Computed values

When GaB3N2P2 in #25 (at 4 GPa) is calculated with optB86b-vdW, the mean electron effective mass is 0.45 electron masses.
We ran GGA-PBE on Al6P5As in #8 (remark: doubtful) and found that its mean electron effective mass is 0.22 electron masses.
We ran GGA-PBEsol on RbTlSnF6 in #156 (on the lattice of CsTlSnF6) and found that its mean electron effective mass is 1.22 electron masses.
When Mg2ZnCdO4 in #115 (-2% uniaxial strain along [110]) is calculated with RPBE, the mean electron effective mass is 0.25 electron masses.
When InAlAsCl in #160 is calculated with r2SCAN meta-GGA, the mean electron effective mass is 0.52 electron masses.
When InGaAlP3 in #156 is calculated with revTPSS, the mean electron effective mass is 0.13 electron masses.
When La4LuSc3O12 in #2 (+2% uniaxial strain along [001]) is calculated with GGA-PBEsol, the mean electron effective mass is 1.40 electron masses.
When CdZn2SeTe2 in #8 (+2.4% biaxial strain in the (010) plane) is calculated with r2SCAN meta-GGA, the mean electron effective mass is 0.10 electron masses.
When ordered CdS0.5Se0.5 in #160 (+1% biaxial strain in the (0001) plane) is calculated with GGA-PBEsol, the mean electron effective mass is 0.07 electron masses.
We ran DFT-LDA on InBAl2As4 in #6 (remark: doubtful) and found that its mean electron effective mass is 0.25 electron masses.
As measured, unstrained TiO2 (anatase, I41/amd) has an electron mass of 1 m_e (smallest effective mass, slightly oxygen-deficient). We ran revPBE on baddeleyite-type TiO2 in #14 (-1.5% biaxial strain in the (010) plane, other dimensions held) and found that its mean electron effective mass is 1.51 electron masses.
We ran GGA-PBE on Zn7S6Se in #160 and found that its mean electron effective mass is 0.16 electron masses.
We ran mBJ on In2Si2O7 in #12 and found that its mean electron effective mass is 0.44 electron masses.
When InAlO3 in #146 (+2.25% biaxial strain in the (0001) plane, other dimensions held) is calculated with DFT-LDA, the mean electron effective mass is 0.26 electron masses.
We ran GLLB-SC on ZnHgSSe in #156 (at 0.5 GPa) and found that its mean electron effective mass is 0.08 electron masses.
We ran GGA-PBE on corundum-type Rh2O3 and found that its mean electron effective mass is 2.74 electron masses.
We ran r2SCAN meta-GGA on ilmenite-type LiAsO3 and found that its mean electron effective mass is 0.54 electron masses.
We ran GGA-PBE on LaSi2NbO8 in I-4m2 (on the lattice of YSi2NbO8) (remark: doubtful) and found that its mean electron effective mass is 2.55 electron masses.
When ordered In0.2Al0.8Sb in #8 is calculated with GGA-PBEsol (remark: doubtful), the mean electron effective mass is 0.17 electron masses.
We ran GGA-PBEsol on Cs2Ge2Cl3Br3 in P4mm and found that its mean electron effective mass is 0.12 electron masses.
When ZrS2 in #164 (-0.5% biaxial strain in the (0001) plane) is calculated with PBE+D3(BJ), the mean electron effective mass is 0.55 electron masses.
When Ge5HfN8 in #6 is calculated with revPBE, the mean electron effective mass is 0.24 electron masses.
We ran SCAN on Mg2TiGeO6 in #146 (-0.8% uniaxial strain along [0001]) and found that its mean electron effective mass is 1.52 electron masses.
When Sc2AlGaO6 in #8 (+2.4% biaxial strain in the (010) plane) is calculated with rSCAN, the mean electron effective mass is 0.58 electron masses.